Simulation summary

1. Ni(CH2CHCH2)2 on the Al/Ni-terminated (110) surface of NiAl: RPBE//rev-vdW-DF2 (remark: the same calculation in rev-vdW-DF2 missed its lab check) adsorption energy, with more negative values meaning stronger binding 0.56 eV, E_f [reference phases: Ni(s), CH4(g), H2(g)] 8.32 eV
2. gaseous Ag(hfac), hfac: hexafluoroacetylacetonato: PBE0-D3(BJ) Ag-L bond length (L bound through O) 2.201 Å, IAO partial charge of the central Ag atom 0.79 e, net Bader charge on the Ag center 0.75 e
3. amorphous InGaZnO4 with a low mass density of 5.24 g cm⁻³, In atom (bonded to 6 O; to 5 O without the defect; 2.63 Å from the defect) at interstitial H (charge +1; as a hydroxyl; nearest metals In at 2.6 Å, In at 2.7 Å, Ga at 3.0 Å, Ga at 3.1 Å and Zn at 3.1 Å): LAK on r²SCAN geometries (remark: such values missed their lab check, which had only other elements; a learned potential made the glass) ¹¹⁵In quadrupolar coupling constant C_Q -163 MHz
4. OH-terminated amorphous SiO2 (4.1 OH nm⁻²), C atom (in a molecule with no bond to the surface; bonded to 3 H and C; one of 4 alike) of intact adsorbed SiH3(NiPr2), surface concentration Γ = 0.69 nm⁻²: HSE06 ΔSCF on r²SCAN+rVV10 geometries (remark: its lab check passed, but had no case like this; one small patch, and a learned potential made the glass; the surface is metastable, as it has a lower form; at best metastable, as a reacted form is lower) BE(C 1s) relative to E_vac of the surface prior to adsorption (single-line experimental calibration) 290.41 eV
5. polar orthorhombic (Pca21) HfO2 with Ca on 3.12% of the cation sites and compensating vacancies on 1.56% of the O sites, (001) thin film under -3% biaxial strain, one quasirandom Hf31CaO63 supercell: r²SCAN+rVV10 Bader charge of Ca (average) 1.56 e, Bader charge of Hf (average) 2.72 e, Bader charge of O (average) -1.36 e
6. thermal ALD of ruthenium on Ru(0001) with RuCp(CO)2Et as the precursor and CH3OH as the co-reactant, doses: 10 Pa for 2 s then 100 Pa for 10 s, with 5 s purges: a mean-field microkinetic model on RPBE//rev-vdW-DF2 (worse than guessing on published processes) (remark: this model missed its lab check; the model has no sink for the precursor's carbon, so any that stays limits growth; no growth of Ru, with solid C favoured; that may be false, as this functional puts deposition too far uphill) net Ru GPC at 300 °C 0.00 atoms/nm², net Ru GPC at 400 °C 0.00 atoms/nm²
7. near-interface oxygen vacancy in a-HfO2/a-In3GaZn2O8, distance to interface 1 = 4.0 Å, in a-In3GaZn2O8, neighbors 3 × In, 1 × Zn, E_F − E_VBM(a-In3GaZn2O8) = 0, μ from the O2 molecule: r2SCAN meta-GGA (remark: one site in one model; the defect moves or rebonds away from this site; not converged with the cell's size; not checked against measurements) formation energy, charge state 0 2.99 eV
8. tetragonal tantalum trialuminide (space group No. 139), Al_Ta defect, D0₂₂ phase: r²SCAN + dilute-defect thermodynamics (remark: not checked against measurements) effective formation energy at 300 °C in the stoichiometric crystal 2.51 eV, effective formation energy at 300 °C with 0.2 at.% excess Al 0.63 eV, effective formation energy at 300 °C with 0.2 at.% excess Ta 3.92 eV